Computed values

According to ωB97M-V//ωB97X-D3(BJ), gaseous Se(SiMe3)2 (name: bis(trimethylsilyl)selenium) has a Se 4p character of the vertically ionized orbital of 86 %, a C 2p character of the vertically ionized orbital of 8 % and a root-mean-square (RMS) radius of the orbital from which the electron is removed in vertical ionization of 1.8 angstrom.